Formula & Symmetry & Theory & Calculated bandgap [eV] \\
\hline
Ge(CN$_{2}$)$_{2}$ & P$\bar{4}$n2 & HSE06 & 5.3 \\
SrAgCuSiTe$_{4}$ & I$\bar{4}$ & DD-RSH-CAM with spin-orbit coupling & 1.3 \\
LiLaAg15Ga8Al7Se32 & P1 & HSEsol & 1.8 \\
AlTe & P2/m & HSE06 & 1.7 \\